{"formula": "Mg₂RhAl₂In", "sg": "C2/m, monoclinic", "xc": "rev-vdW-DF2", "remark": "doubtful: the cell and its end members may not have kept one structure", "energy of mixing from Mg2RhAl3 and Mg2RhIn3 in the R-3m structure [meV/atom]": 23.20}